DFT results

Y6FeSn2 intermetallic (P-62m, No. 189), (10-10) surface, 20.9 Å thick film
functional: r²SCAN
electronic density of states near the Fermi level (within about 0.2 eV): 0.609 states/eV per atom
spin polarisation in the vicinity of the Fermi level: -3.63 %
max. atomic spin moment ms: 2.666 μ_B

Ba2Sr8Mg intermetallic (P4/mmm, No. 123), neutral Vac_Ba center, 33-atom supercell, elemental reference states
functional: PET-MAD-S 1.6 (machine-learned potential)
energy of formation: 1.0 eV

Ta4Ru intermetallic (I4/m, No. 87), (1 0 0) surface, 3.6 Å thick film
functional: HSE12s
remark: doubtful: it includes the strain energy of another functional's geometry
surface formation energy: 3.1 J m⁻²

Pt2Cu5Ge (platinum copper germanide) (Pbam, No. 55)
functional: HSE06
electronic density of states near the Fermi level (within about 0.4 eV): 0.244 states/eV per atom